Calculated properties

Calculations on wurtzite Al0.75Sc0.25N with O on 6.25% of the anion sites and compensating vacancies on 2.08% of the cation sites ((0001) film at 0% biaxial strain, one quasi-random Al35Sc12N45O3 cell, uniform polarization reversal through the layered hexagonal structure) with r2SCAN+rVV10 yield a transition-state volume per cation of 20.05 Å3, a c/a ratio at the transition state of 1.385 and a calculated bandgap (at the transition state) of 2.3 eV.
Calculations on polar orthorhombic (Pca21) HfO2 with La on 6.25% of the cation sites and H on 3.12% of the anion sites (stress-free, one quasi-random Hf30La2O62H2 cell, lowest unconstrained path found for polarization reversal in 32 formula units) with r2SCAN+rVV10 yield a transition-state volume per cation of 33.43 Å3 and a calculated bandgap (at the transition state) of 4.6 eV.
Calculations on polar orthorhombic (Pca21) HfO$_{2}$ with N on 3.12% of the anion sites and F on 3.12% of the anion sites (stress-free, Hf32O60N2F2 cell, lowest unconstrained path found for polarization reversal in 32 formula units) with r2SCAN+rVV10 yield a transition-state volume per cation of 33.07 Å3 and a calculated bandgap (at the transition state) of 4.5 eV.
Calculations on polar orthorhombic (Pca21) ZrO2 with Ca on 6.25% of the cation sites and compensating vacancies on 3.12% of the O sites (clamped to the polar phase's (001) plane at 0% biaxial strain, in its own lowest orientation, one quasi-random Zr30Ca2O62 cell) with r2SCAN+rVV10 (remark: the best-oriented polar phase is strongly distorted) yield a cell volume normalised by the number of cation sites of 34.12 Å3 and a σ$_{in}$-plane, mean (+ tensile, − compressive) of 0.0 GPa.
With r2SCAN+rVV10, we obtain for polar orthorhombic (Pca21) ZrO$_{2}$ with La on 6.25% of the cation sites and compensating vacancies on 1.56% of the O sites ((111) film at -2% biaxial strain, one quasi-random Zr30La2O63 cell, uniform polarization reversal with the polar and spacer layers swapping roles) a transition-state volume per cation of 34.04 Å3 and a calculated bandgap (at the transition state) of 3.9 eV.
With r2SCAN+rVV10, we obtain for vacancy-compensated Tb-doped Hf$_{0.5}$Zr$_{0.5}$O$_{2}$ in the antipolar Pbca structure, 12.5% Tb on cation sites, 3.12% V_O on O sites (stress-free, one quasi-random Hf14Zr14Tb4O62 cell) a cell volume normalised by the number of cation sites of 34.22 Å3.
Calculations on antipolar o-HfO$_{2}$ (Pbca) (clamped to the polar phase's (101) plane at +3% biaxial strain, in its own lowest orientation) with r2SCAN+rVV10 yield a cell volume normalised by the number of cation sites of 33.67 Å3 and a σ$_{in}$-plane, mean (+ tensile, − compressive) of 7.2 GPa.
With r2SCAN+rVV10, we obtain for magnesium- and titanium-codoped wurtzite AlN, with 16.7% and 16.7% of cation sites occupied, respectively ((0001) film at -1% biaxial strain, one quasi-random Al32Mg8Ti8N48 cell, uniform polarization reversal through the layered hexagonal structure) a transition-state volume per cation of 19.18 Å3, a c/a ratio at the transition state of 1.412 and a calculated bandgap (at the transition state) of 0.7 eV.
With r2SCAN+rVV10, we obtain for cubic zinc-blende ZnO with 16.7% of the cations substituted by Li and 16.7% by Y (stress-free, one quasi-random Zn32Li8Y8O48 cell) a cell volume normalised by the number of cation sites of 24.30 Å3.
With r2SCAN+rVV10, we obtain for polar orthorhombic (Pca21) ZrO2 with Al on 6.25% of the cation sites and H on 3.12% of the anion sites (stress-free, one quasi-random Zr30Al2O62H2 cell, uniform polarization reversal with the polar and spacer layers swapping roles) a transition-state volume per cation of 33.68 Å3 and a calculated bandgap (at the transition state) of 4.3 eV.
With r2SCAN+rVV10, we obtain for magnesium- and zirconium-codoped wurtzite AlN, with 8.33% and 8.33% of cation sites occupied, respectively ((0001) film at 0% biaxial strain, one quasi-random Al40Mg4Zr4N48 cell, uniform polarization reversal through the layered hexagonal structure) a transition-state volume per cation of 19.59 Å3, a c/a ratio at the transition state of 1.415 and a calculated bandgap (at the transition state) of 2.0 eV.
With r2SCAN+rVV10, we obtain for layered hexagonal (held flat) Zn0.67Mg0.33O with Zr on 2.08% of the cation sites and compensating vacancies on 2.08% of the cation sites (stress-free, one quasi-random Zn30Mg16ZrO48 cell) a cell volume normalised by the number of cation sites of 22.40 Å3 and a c/a ratio of 1.274.